PBEsol predicts that HfAuCuZn (F-43m) has a mean atomic volume of 15.8 Å³/atom.

SCAN+rVV10 gives Mn4GaAl (Cmmm, No. 65) (-3.6% (001) biaxial strain, out-of-plane dimension fixed) a D(E) averaged from about 0.2 eV below to about 0.2 eV above E_F of 0.918 states/eV per atom.

HSE06 predicts that NaSnI3 (Cmc21) has a calculated E_g (direct) of 2.799 eV.

LDA gives ZrPtS3Te (P3m1) (+0.5% biaxial strain in the (0001) plane) a D(E) averaged from about 0.2 eV below to about 0.2 eV above E_F of 0.239 states/eV per atom, an E(ε) − E(0) of 0.403 meV/atom and an average of the two in-plane principal stresses (tension taken as positive) of 0.737 GPa.

SevenNet-0 (machine-learned potential) gives Lu6TeS12 (R-3, No. 148) a formation energy from the elements of -1.57 eV per atom.

PBEsol gives Y2Ga3Al3 (Pmmm, No. 47) a calculated band gap of 0.00 eV.

r2SCAN predicts that Ti2CoAl3 (R-3m, No. 166) (P = 4 GPa) has a D(E) averaged from about 0.2 eV below to about 0.2 eV above E_F of 0.828 states/eV per atom.

r2SCAN gives In3Al2P4Sb (R3m) (on the lattice of In3Ga2P4Sb) a lowest Γ-point phonon frequency excluding acoustic modes (imaginary reported as negative) of 30.75 cm⁻¹.

r2SCAN+D3(BJ) gives HfMoTiN3 (P-3m1, No. 164) a formation energy from the elements of -1.39 eV per atom.

PET-MAD-S 1.6 (machine-learned potential) gives AlAsO4 (F-43m) a speed of sound (longitudinal, polycrystalline) of 8.315 km s⁻¹, a polycrystalline transverse sound velocity of 3.839 km s⁻¹ and a Θ_D (elastic) of 475.8 K.

HSE06 gives β-CoGa ([001], [110] shear strain component = +2.25%) a calculated band gap of 0.00 eV.

MACE-MPA-0 (machine-learned potential) gives Ru3Pt2Ni (P4/mmm) (+0.75% biaxial strain in the (100) plane) a lowest Γ-point phonon frequency excluding acoustic modes (imaginary reported as negative) of 81.73 cm⁻¹.

PET-MAD-S 1.6+D3(BJ) (machine-learned potential) gives Al3GaTeSe2S (Pm) a bulk modulus B of 32 GPa.

r2SCAN-L predicts that GaAl2BAs4 (P3m1, No. 156) has a calculated E_g (direct) of 0.231 eV.

PET-OMat-S+D3(BJ) (machine-learned potential) gives SrGeN2 (I-42d) an elastic constant C44 of 73.09 GPa, a Hill-averaged Poisson ratio of 0.287, a speed of sound (longitudinal, polycrystalline) of 5.930 km s⁻¹, a polycrystalline transverse sound velocity of 3.243 km s⁻¹ and a Θ_D (elastic) of 443.1 K.

PBEsol predicts that Rb6Au2IBr3 (C2, No. 5) has a CBM effective mass of 0.68 mₑ.

PBEsol predicts that YPtPdIn (F-43m) has a lowest Γ-point phonon frequency excluding acoustic modes (imaginary reported as negative) of 71.71 cm⁻¹.

MACE-MPA-0 (machine-learned potential) predicts that Ba2Au2SnAs (P-6m2, No. 187) has a formation energy from the elements of -0.80 eV per atom.

HSE03 predicts that Sr2Lu2Cu2Se3S3 (Cm) has a calculated band gap of 1.91 eV.

AM05 predicts that Sr2ScTaO6 (I4/m, No. 87) has a formation energy from the elements of -3.35 eV per atom.

r2SCAN predicts that Ge3Se (Cmcm, No. 63) has a formation energy from the elements of 0.33 eV per atom.

PBEsol gives Ca2SSe (R-3m) (-0.75% biaxial strain in the (0001) plane) a static relative permittivity of 11.7.

OFR2 gives CoPt3 (R-3m, No. 166) (remark: doubtful: it includes the strain energy of another functional's geometry) a formation energy from the elements of -0.04 eV per atom.

PBEsol predicts that GaB2P2Sb (P3m1, No. 156) has a lowest Γ-point phonon frequency excluding acoustic modes (imaginary reported as negative) of 83.84 cm⁻¹, an average lattice thermal conductivity at 300 K of 61.29 W m⁻¹ K⁻¹, a basal-plane (⊥ c) lattice thermal conductivity at T = 300 K of 66.84 W m⁻¹ K⁻¹, a c-axis lattice thermal conductivity at 300 K of 50.20 W m⁻¹ K⁻¹ and a lattice thermal conductivity (κ_xx + κ_yy + κ_zz)/3 at 300 K with one isotope per element of 67.88 W m⁻¹ K⁻¹.

vdW-DF-cx gives TiTe2S (P2_1/m, No. 11) a D(E) averaged from about 0.2 eV below to about 0.2 eV above E_F of 0.270 states/eV per atom.

MACE-MPA-0 (machine-learned potential) predicts that Pb2HfSnO6 (Imm2, No. 44) (remark: without LO-TO splitting) has a maximum zone-center phonon frequency (no LO-TO splitting) of 706 cm⁻¹.

r2SCAN gives SrGa2S2Se2 (Cccm, No. 66) a lowest Γ-point phonon frequency excluding acoustic modes (imaginary reported as negative) of 52.85 cm⁻¹, an average lattice thermal conductivity at 300 K of 2.660 W m⁻¹ K⁻¹ and a lattice thermal conductivity (κ_xx + κ_yy + κ_zz)/3 at 300 K with one isotope per element of 2.698 W m⁻¹ K⁻¹.

r2SCAN predicts that fluorite-type magnesium hydride has a formation energy from the elements of -0.15 eV per atom. Measurements on MgH2 (rutile, P42/mnm) find a formation enthalpy of -75 kJ/mol.

r2SCAN gives CuAu-ordered GaAlAs2 a lowest Γ-point phonon frequency excluding acoustic modes (imaginary reported as negative) of 89.61 cm⁻¹, an average lattice thermal conductivity at 300 K of 44.06 W m⁻¹ K⁻¹, a basal-plane (⊥ c) lattice thermal conductivity at T = 300 K of 45.97 W m⁻¹ K⁻¹ and a lattice thermal conductivity (κ_xx + κ_yy + κ_zz)/3 at 300 K with one isotope per element of 44.93 W m⁻¹ K⁻¹. Measurements on Al0.5Ga0.5As (alloy, F-43m) find a thermal conductivity of 11 W/(m K) (alloy).

PET-OMat-S (machine-learned potential) predicts that spinel MgTi2O4 (+3% (110) biaxial strain, out-of-plane dimension fixed) has an E(ε) − E(0) of 20.34 meV/atom and an average of the two in-plane principal stresses (tension taken as positive) of 9.211 GPa.

r2SCAN+D3(BJ) gives Ca2PbBr6 (C2/m) (-1.2% biaxial strain in the (001) plane) a d_max from Br to its first coordination shell of 3.030 angstrom and an ε_⊥ (normal to the (001) plane) of 1.230 %.

r2SCAN+SOC predicts that Nb2Pt (I4/mcm, No. 140) has a D(E) averaged from about 0.2 eV below to about 0.2 eV above E_F of 0.836 states/eV per atom.